DFT results

* BaSr3Mg2P3Cl3 (Cm): r²SCAN hole mass (harmonic mean over directions) 1.157 m_e